We ran PBEsol ΔSCF on r2SCAN+rVV10 geometries on an F atom (bonded to C, and to Hf of the surface) of intact adsorbed CF4 on fluorinated (001) surface of monoclinic HfO2 with a bridging F coverage of 7.6 nm⁻² (adsorption density 0.95 nm⁻²) (remark: its lab check passed, but had no case like this; one of several forms of this termination; the surface is metastable, as it has a lower form) and found that its F 1s binding energy (referenced to the vacuum level of the adsorbate-free surface, calibrated to one measured line) is 694.69 eV.
We ran ωB97M-V//r2SCAN+rVV10 on the reaction GaBr2* + F* + SiBr4(g) → GaBr3* + SiFBr3(g) at a top Ga atom (originally bonded to 3 N and 3 F) on GaN(0001), with three F for every four top Ga atoms (1.40 nm² cell) (remark: not checked against measurements; a state may be metastable; the polar slab has an unscreened field) and found that its reaction energy ΔE for taking up the ligand is -1.07 eV.
We ran r2SCAN-D4//ωB97X-D3(BJ) on the gas-phase silylation reaction Sb(N(CH3)2)3 + SiH4 → Sb(N(CH3)2)2(SiH3) + HN(CH3)2 (remark: not checked against measurements) and found that its activation enthalpy at 298 K relative to the separated reactants on the singlet surface is 101.5 kJ/mol.
When interstitial Mo in amorphous GeSe (net charge +4, mean of per-cell minimum-energy sites) is calculated with r²SCAN (remark: this method missed its lab check; a learned potential made the glass; charge or spin leaves the guest in some cells), the separation of the molybdenum atom from its closest neighbor is 2.55 Å.